Simulation summary

Q: What does r2SCAN molecular dynamics give for the recoil ejection of Br from the surface of rearranged form of bare monoclinic HfO2(001), then modified (O replaced by 2 Br: 0.9 per nm²) (kick along the outward normal to the Br atom, which has 3 Br-Hf bonds to the surface and lies 0.69 Å below the highest atom, 1.06 nm² cell at 0 K, one trajectory after a recoil of 6.328 eV)?
A: The gain in potential energy (at 14.59 fs) is 0.58 eV, the gain in potential energy (at 27.07 fs) is 1.49 eV, the gain in potential energy (at 43.81 fs) is 2.60 eV, the gain in potential energy (at 61.81 fs) is 3.51 eV, the gain in potential energy (at 82.81 fs) is 4.25 eV and the gain in potential energy (at 106.81 fs) is 4.77 eV.